crystal  symmetry  system  functional  remark  result
bcc strontium  -  -  PW91  -  electronic DOS in a window of about ±0.2 eV centered on the Fermi energy 1.147 states/eV per atom
elemental chromium  -  (111) slab, ca. 7 Å thick  LDA  -  electronic DOS in a window of about ±0.2 eV centered on the Fermi energy 0.957 states/eV per atom
marcasite iron ditelluride(010)  -  9.4 Å thick  LDA  doubtful  electronic DOS in a window of about ±0.2 eV centered on the Fermi energy 0.995 states/eV per atom
copper  -  (001) slab, thickness ≈ 11 Å, Pt substituted for the outermost Cu  LDA  doubtful  electronic DOS in a window of about ±0.2 eV centered on the Fermi energy 0.636 states/eV per atom
FeNiS4 (iron nickel sulfide)  P2/m  (110) surface plane, 5.4 Å thick  LDA  doubtful  electronic DOS in a window of about ±0.2 eV centered on the Fermi energy 0.722 states/eV per atom
cubic palladium diselenide(001)  -  6.2 Å thick  LDA  doubtful  electronic DOS in a window of about ±0.2 eV centered on the Fermi energy 0.314 states/eV per atom
bct indium metal  -  -  rev-vdW-DF2  -  electronic DOS in a window of about ±0.2 eV centered on the Fermi energy 0.457 states/eV per atom; avg. Fermi velocity v_F 14.39 10⁵ m/s
FeCoNi intermetallic  Imm2  (100) surface plane, 4.9 Å thick  RPBE  -  electronic DOS in a window of about ±0.2 eV centered on the Fermi energy 1.204 states/eV per atom; degree of spin polarisation around E_F -76.88 %; largest on-site spin moment 3.037 Bohr magnetons
antimony arsenide(11-20)  R3m  14.2 Å thick  PBEsol  -  electronic DOS in a window of about ±0.2 eV centered on the Fermi energy 0.083 states/eV per atom
WTe2  Pmn21  sheet, 2 layers  r²SCAN+rVV10  doubtful: the average over energy may be far from the value at the Fermi level itself, and can even change the other way  electronic DOS in a window of about ±0.2 eV centered on the Fermi energy 0.156 states/eV per atom
RhPb2  I4/mcm  (101) surface, 6.7 Å film  r²SCAN  -  electronic DOS in a window of about ±0.2 eV centered on the Fermi energy 0.558 states/eV per atom
Ti3MoN2  Imm2  (010) surface, 4.1 Å film  PBEsol  -  electronic DOS in a window of about ±0.2 eV centered on the Fermi energy 0.989 states/eV per atom